{"formula": "YSc2In2N5", "sg": "Imm2", "case": "(010) surface, 4.7 Å film", "xc": "PBE", "electron affinity [eV]": 2.54}
{"formula": "tetragonal AgI", "sg": "P4/nmm", "case": "sheet, 2 layers", "xc": "HSE06", "electron affinity [eV]": 3.50}
{"formula": "rhombohedral Bi₂Te₃", "sg": "R3̄m, rhombohedral", "case": "2D sheet, thickness of 2 layers", "xc": "r2SCAN+D3(BJ)", "electron affinity [eV]": 4.38, "observed": "Bi2Te3 (R-3m): electron affinity = 5.2 eV"}
{"formula": "Al2NP", "sg": "R3m", "case": "(11-20) surface, 3.4 Å film", "xc": "PW91", "electron affinity [eV]": 3.04}
{"formula": "PtKCsCl₃Br₃(112̄0) slab", "sg": "R3m, rhombohedral", "case": "7.5 Å slab", "xc": "HSEsol", "electron affinity [eV]": 4.48}
{"formula": "YLuN2", "sg": "P4/mmm", "case": "(110) surface, 7.1 Å film", "xc": "HSE06", "electron affinity [eV]": 2.51}
{"formula": "CaSrTe₂(110) slab", "sg": "P4/mmm, tetragonal", "case": "9.7 Å slab", "xc": "LAK", "electron affinity [eV]": 2.39}
{"formula": "AlPO4", "sg": "P21", "case": "(001) surface, 9.0 Å film", "xc": "WC", "electron affinity [eV]": 4.11}
{"formula": "MnNa₂Cl₄(010) slab", "sg": "Pbam, orthorhombic", "case": "17.6 Å slab", "xc": "PBEsol", "electron affinity [eV]": 3.34}
{"formula": "Ga₄Se₃S", "case": "2D sheet", "xc": "PBE+D4", "remark": "doubtful", "electron affinity [eV]": 3.98}
{"formula": "TaNSe(001) slab", "sg": "P2₁/c, monoclinic", "case": "8.4 Å slab", "xc": "r2SCAN+rVV10", "electron affinity [eV]": 5.79}
{"formula": "Li2TaNbO6", "sg": "Amm2", "case": "(010) surface, 13.1 Å film", "xc": "PBEsol", "electron affinity [eV]": 4.30}
{"formula": "Al₂GaP₃(112̄0) slab", "sg": "P3m1, trigonal", "case": "5.8 Å slab", "xc": "revPBE", "electron affinity [eV]": 4.96}
{"formula": "CuNbO3", "sg": "C2/m", "case": "(100) surface, 7.6 Å film", "xc": "AM05", "electron affinity [eV]": 4.26}
{"formula": "ZnCd₂HgO₄(112̄0) slab", "sg": "P3m1, trigonal", "case": "8.7 Å slab", "xc": "PBEsol", "electron affinity [eV]": 5.12}
{"formula": "Al₂YN₃(100) slab", "sg": "P2₁/m, monoclinic", "case": "11.1 Å slab", "xc": "PBEsol", "electron affinity [eV]": 2.78}
{"formula": "Cu2InAlO4", "sg": "P-3m1", "case": "(10-10) surface, 13.5 Å film", "xc": "r2SCAN+rVV10", "electron affinity [eV]": 4.23}
{"formula": "rhombohedral Sb2Se3", "sg": "R-3m", "case": "sheet, 2 layers", "xc": "r2SCAN+rVV10", "electron affinity [eV]": 4.86, "observed": "Sb2Se3 (Pnma): electron affinity = 4.15 eV"}
{"formula": "Cr2I3Br3", "case": "sheet", "xc": "PBE", "remark": "doubtful", "electron affinity [eV]": 4.91}
{"formula": "Ge₃Sn(010) slab", "sg": "P2₁/m, monoclinic", "case": "H-terminated 6.2 Å slab", "xc": "vdW-DF2", "electron affinity [eV]": 3.68}
{"formula": "Mg₅Se₂Te₃(100) slab", "sg": "C2/m, monoclinic", "case": "13.7 Å slab", "xc": "PBE", "electron affinity [eV]": 3.98}
{"formula": "alpha-As2Te3", "sg": "C2/m", "case": "(100) surface, 13.9 Å film", "xc": "HSE06@PBE", "electron affinity [eV]": 4.17}
{"formula": "Ge₃Si(112̄0) slab", "sg": "R3m, rhombohedral", "case": "H-terminated 6.0 Å slab", "xc": "r²SCAN", "electron affinity [eV]": 3.03}
{"formula": "MgO", "sg": "Fm-3m", "case": "(110) surface, 14.9 Å film", "xc": "PBEsol", "electron affinity [eV]": 2.50, "observed": "MgO (Fm-3m): electron affinity = 1 eV"}